Simulation summary

(cyclopentadienyl)tris(dimethylamido)hafnium adsorbed on Si(110), with one H on each top Si atom (1.25 nm² cell) was studied in r2SCAN+rVV10, where its shortest distance from the molecule's H to the surface's Si equals 2.91 Å.